Formula  Space group  Functional  Remark  Cs$_2$FI–Cs$_2$HI mixing energy (P4/mbm endmembers as reference) [meV atom⁻¹]
Cs4HFI2  Cmmm, #65  PW91  doubtful: it includes the strain energy of another functional's geometry  1.154